Task: estimate the DFT (r2SCAN) result for an O atom (neighbours Zn at 1.97 Å (which has 4 O), Zn at 1.98 Å (4 O), In at 2.22 Å (6 O), In at 2.35 Å (5 O); 2.48 Å from the defect) at an O vacancy holding one H (charge +1; as H on metal; the missing O was bonded to 2 In and 1 Zn; nearest metals Zn at 2.1 Å, In at 2.1 Å, In at 2.1 Å, Ga at 3.0 Å and Zn at 3.5 Å) in amorphous InGaZnO4 cooled from the melt at 3 K/ps (remark: such values missed their lab check; a learned potential made the glass).
Answer: ¹⁷O quadrupolar coupling constant C_Q -4.22 MHz and asymmetry parameter of the nuclear quadrupole interaction 0.67

Task: estimate the LAK on r2SCAN geometries result for an O atom (bonded to 3 In and 1 Zn; 2.90 Å from the defect) at interstitial H (charge -1; as a hydroxyl; nearest metals Zn at 2.4 Å, Zn at 2.4 Å, Zn at 2.6 Å, In at 2.6 Å and In at 2.7 Å) in amorphous In-Ga-Zn-O (In:Ga:Zn = 3:1:2) (remark: such values missed their lab check; a learned potential made the glass; it may ionize in a larger cell; metals trap two of the electrons, and in HSE06 such forms are almost never as stable as charge +1).
Answer: ¹⁷O quadrupolar coupling constant C_Q -0.73 MHz